* reaction Rh(CH2CHCH2)(CO)2(g) + AlI3(g) + 1/2 H2(g) → RhAl(s) + CH3CHCH2(g) + 2 CO(g) + 3/2 I2(g): rev-vdW-DF2 (remark: this method missed its lab check, putting depositions too far uphill) E_elec(products) − E_elec(reactants) 1.26 eV, reaction free energy at 200 °C with each gas at 1 bar 0.01 eV, reaction free energy at 300 °C with each gas at 1 bar -0.24 eV, reaction free energy at 400 °C with each gas at 1 bar -0.49 eV
* neutral Zn atom interacting with a neutral Hf atom in vacuum, lowest state found, impact parameter b = 0, vs. E_cm: scalar-relativistic ωB97M-V (remark: not checked against measurements) r_min at 300 eV 0.867 Å, r_min at 1000 eV 0.652 Å, r_min at 3000 eV 0.4764 Å
* zinc blende GeSi in F-43m, phosphorus interstitial, ordered cell, defect charge +1: r2SCAN + T-matrix (remark: not checked against measurements; the real, disordered material conducts heat much less well; rough, as an atom is too loosely held to be harmonic) resonance frequency for phonon scattering 1.5 THz
* amorphous Al2O3 on amorphous InGaZnO4, O atom (bonded to 3 Al at 1.79 to 1.81 Å; 2.8 Å from the defect's centre; 1.5 Å into the amorphous Al2O3 from the interface) at an O vacancy with added N (charge -1; 0.1 Å into the amorphous InGaZnO4 from the interface) in a stack: r2SCAN ΔSCF on HSE06 geometries (remark: atoms' shifts narrowly missed their lab check; one small model of the interface; includes a wider rearrangement of the stack; the band offset between the layers probably has the wrong sign) O 1s binding energy shift relative to the average inside the defect-free amorphous InGaZnO4 0.85 eV
* gaseous SiH2(NMe3), name: dihydrido(trimethylamine)silicon: B2GP-PLYP-D3(BJ)//ωB97X-D3(BJ) (remark: not checked against measurements; the ion is at best metastable) vertical detachment energy of the anion (weakly bound fragments) 1.15 eV
* reaction Al(CH3CH(CH2)CH3)(Cp)* → Al(CH3CH(CH2)CH3)* + (Cp)* on Al-terminated Al3Ta(110): harmonic transition-state theory on optB88-vdW//rev-vdW-DF2 (remark: the same calculation in rev-vdW-DF2 missed its lab check on barriers) log10 k_fwd (s⁻¹) at 200 °C 6.8, log10 k_fwd (s⁻¹) at 300 °C 7.9, log10 k_fwd (s⁻¹) at 400 °C 8.6, log10 of the reverse reaction rate per site in s⁻¹ at unit coverages and 300 °C 7.8
* gaseous [AgCl]2: PBE0-D3(BJ) closest Ag-Cl separation between the central atom and its ligands 2.486 Å, largest Ag-Cl separation between central Ag and a ligand Cl 2.491 Å, q(Ag) of the central atom, IAO 0.64 e, net Bader charge on the Ag center 0.57 e, spacing between the two central atoms 2.805 Å
* an SnS-type monolayer of SnTe, at +4% biaxial strain, relaxed from a polar start: GGA-PBEsol (remark: not checked against measurements) armchair lattice parameter a_ac 4.652 Å, lattice constant along the zigzag (ZZ) axis 4.652 Å, thickness from atomic positions (z_max − z_min) 3.03 Å, polar displacement of the metal atoms along the armchair direction 0.260 Å, 2D polarisation P_∥ parallel to the layer 215 pC/m, effective charge per metal atom averaged over the polar displacement 5.6 e
* near-interface Ga vacancy with 2 added H in an amorphous SiO2/amorphous InGaZnO4 stack, z = 2.6 Å into amorphous InGaZnO4, with z = 0 at interface 1: r²SCAN (remark: one site in one model; the defect moves or rebonds away from this site; includes a wider rearrangement of the stack; not checked against measurements) dissociation energy into 2 separate interstitial H atoms 6.0 Å into amorphous InGaZnO4 (positive if bound), Fermi level at the valence band maximum of amorphous InGaZnO4 0.43 eV
* Cu monomer on Mo(110) with a quarter of the first-layer atoms replaced by Pt: r2SCAN+rVV10 (remark: not checked against measurements; the added element's arrangement is assumed) lowest hopping diffusion barrier 0.419 eV, exchange-mechanism migration barrier of the adatom at the surface 0.863 eV
* C2/m β-Ga2O3 as a free-standing (010) film of 10 cation layers, indexing cell 12.2 Å × 3.0 Å × 5.8 Å, HF uptake of 3 per 69 Å² per side: LDA on r2SCAN+rVV10 geometries (remark: not checked against measurements; sensitive to the arrangement of H) unsigned vacuum potential jump ΔV_vac between opposite faces 0.00 eV
* CoH* + H* → Co* + H2* on Co(0001): harmonic transition-state theory on rev-vdW-DF2 (remark: this method missed its lab check on barriers; probably too high; only an estimate, as no saddle converged) log10 k_fwd (s⁻¹ per site, unit coverages) at 200 °C 4.0, log10 k_fwd (s⁻¹ per site, unit coverages) at 300 °C 5.9, log10 k_fwd (s⁻¹ per site, unit coverages) at 400 °C 7.2, log10 of the reverse reaction rate per site in s⁻¹ at unit coverages and 300 °C 9.9
* single N2 molecule in an interstitial position in amorphous 1:1 In-Ga oxide, vs. gas-phase N2, Fermi level set to the CB edge, site by a void, relaxed structure for q = 0: N2 molecule, zero metal coordination on each N: r²SCAN (remark: a learned potential made the glass; not checked against measurements; without dispersion; one site in one model) defect formation energy E^f[X^q] for q = 0 0.86 eV
* F at the symmetric Σ9 (221)[1-10] tilt GB in Cu (fcc), substitutional at Cu site, 1.3 solute atoms/nm²: PBEsol + Landauer transport (remark: the same calculation in r2SCAN missed its lab check on pure metals' clean boundaries) solute-induced increase in specific grain boundary resistance 0.132 fΩ m², ASR (area-specific resistance) 0.378 fΩ m², average reflection probability R 30.1 %, area-normalised Landauer conductance, G/A 0.7972 ×10¹⁵ S/m²
* Al(NMe2)3 adsorbed on amorphous Al2O3 with 7.2 OH per nm², adsorbed without dissociation, 0.90/nm²: ωB97M-V//r2SCAN+rVV10 (remark: not checked against measurements; one small patch, and a learned potential made the glass; counts from the monomer, though the vapour can be largely dimers; the surface is metastable, as it has a lower form; at best metastable, as a reacted form is lower in r2SCAN+rVV10; a bond of the surface opens) E_ads (negative for stable adsorption) -2.51 eV
* a-In2O3, In atom (bonded to 6 O; 3.43 Å from the defect) at an O vacancy (charge +2; the missing O was bonded to 4 In; nearest metals In at 2.3 Å, In at 2.5 Å, In at 2.5 Å, In at 2.6 Å and In at 3.1 Å): r²SCAN (remark: not checked against measurements; a learned potential made the glass; without the cell's charged background, about 0.2 eV higher per unit of positive charge; with the core hole its sign may differ) initial-state In 1s core-level shift (CLS) from the mean In binding energy in the defect-free film 0.04 eV, initial-state In 1s core-level binding energy shift relative to the same atom in the defect-free structure 0.30 eV
* gas-phase reaction [AlMe2(NEtMe)]2 → 2 AlMe2(NEtMe): CCSD(T)//PBE0-D3(BJ) (remark: not checked against measurements) dissociation enthalpy at 298 K 231.8 kJ mol⁻¹
* aqueous oxidation of the Si-H bond of Si-H at a corner of a ten-atom cage cut from silicon and capped with H, as on a (111) face (a cluster model of silicon) by peracetic acid, microsolvated by 3 additional waters, 1 mol/L etchant, concerted oxidation: r2SCAN-D4/SMD//B3LYP-D4 (remark: this method missed its lab check) G_rel of the reactant complex (RC) at 25 °C, with the infinitely separated reactants set to zero 24.1 kJ mol⁻¹, G_TS − ΣG(isolated reactants) (25 °C, Si-O and H-O formed, Si-H and O-O cleaved, 4 H transferred) 70.3 kJ mol⁻¹, ΔG of the product complex vs. separated reactants (25 °C) -373.7 kJ mol⁻¹
* YPd in Cmcm: LAK (remark: not checked against measurements) spin-summed Fermi surface area 24.6 Å⁻², ⟨v_F⟩ 5.77 ×10⁵ m/s, Fermi-level DOS per atom 0.643 states/(eV atom)
* gas-phase dissociation MoO2Me⁺ → MoO2⁺ + CH3: ωB97M-V//ωB97X-D3(BJ) (remark: not checked against measurements) D(0 K) 2.99 eV
* otherwise H-covered Si(110), reaction H2S(g) → SH* + H* (dissociative adsorption) at two bonded surface atoms (bare Si and bare Si), 1.25 nm² cell: RPBE//r2SCAN+rVV10 (remark: not checked against measurements) energy of adsorption before reaction, with negative values for bound states -0.27 eV, reaction energy from separated reactants to product -2.08 eV
* bare Ru(0001) facet, reaction OMe* → H2C=O* + H* (ligand's decomposition on a metal; following MeOH → OMe* + H), surface supercell of 1.01 nm²: r2SCAN+rVV10 activation barrier 0.71 eV, reverse barrier 0.75 eV
* amorphous InGaZnO4 with 6.9 OH groups/nm², surface In atom (bonded to 5 O; 4.2 Å below the adsorbate-free surface's top heavy atom) beside reacted SiCl4 (split into Cl3Si (on O) and Cl (on Ga)), coverage 0.86 × 10¹⁴ cm⁻²: HSE06 ΔSCF on r2SCAN+rVV10 geometries (remark: its lab check passed, but had no case like this; one small patch, and a learned potential made the glass; the surface is metastable, as it has a lower form; its calibration, in a metal, may not carry over; other products may be lower) In 3d5/2 XPS peak position on a binding-energy scale zeroed at the adsorbate-free surface's vacuum level and calibrated with one measured line 449.27 eV
* interstitial O2 in a-InGaZnO with In:Ga:Zn = 10:1:1, charge -2, as a peroxide ion, with O bonded to In at 2.20 Å, In at 2.39 Å, In at 2.45 Å, and O bonded to In at 2.24 Å, In at 2.38 Å, In at 2.65 Å: r²SCAN (remark: a learned potential made the glass) d_O–O 1.500 Å, harmonic frequency of the defect's highest localized mode with the host clamped 820 cm⁻¹, Bader charge averaged over those O atoms -0.74 e